formula & space group & method & lowest ω_opt(Γ) (< 0 if imaginary) [cm-1] \\
\hline
Ga1 Pt2 Sc2 & Immm & GGA-PBEsol & 55.77 \\
Ag1 Pd8 Zn2 & Immm & GGA-PBEsol & 58.78 \\
ordered InP0.6As0.4 & C2 & GGA-PBEsol & 63.25 \\
BaScAuS3 & Cmcm & r²SCAN & -45.23 \\